Cs<sub>2</sub>F<sub>2</sub>H<sub>2</sub>Mg (space group I4/mmm, No. 139), -1.5% [001] uniaxial strain / HSE06@PBE / computed band gap E<sub>g</sub>: 5.0 eV
HfTiO4 (space group I-4m2), +0.5% biaxial strain in the (110) plane / SCAN / computed band gap E<sub>g</sub>: 2.7 eV; vs observed: HfTiO4 (orthorhombic, Pbcn): optical gap 3.42 eV (film, annealed, indirect allowed transition, XPS Hf:Ti 0.38:0.62, optical absorption)
As<sub>10</sub>Ba<sub>3</sub>Hf<sub>3</sub>Mg<sub>2</sub> (space group Amm2, No. 38) / DFT-PBE / computed band gap E<sub>g</sub>: 0.0 eV
Li<sub>4</sub>O<sub>10</sub>SiSnTi<sub>2</sub> (space group P-4m2, No. 115) / WC / computed band gap E<sub>g</sub>: 3.3 eV
wurtzite aluminum phosphide (space group P6<sub>3</sub>mc, No. 186), +3% [11-20] uniaxial strain / DFT (r2SCAN) / computed band gap E<sub>g</sub>: 1.9 eV; vs observed: unstrained AlP (F-43m): band gap 2.45 eV (300 K)
ZnGeO2 (space group P4/nmm) / DFT (LDA) / computed band gap E<sub>g</sub>: 0.0 eV
NbSi<sub>4</sub>V<sub>2</sub>Zr (space group Pmm2, No. 25) / DFT (r2SCAN) / computed band gap E<sub>g</sub>: 0.0 eV
Se<sub>5</sub>Te (space group C2, No. 5) / hybrid DFT (HSE06) / computed band gap E<sub>g</sub>: 0.8 eV